At the GGA-PBEsol level, MnSnNP (P3m1) shows a magnetic moment of 0.47 μB/atom.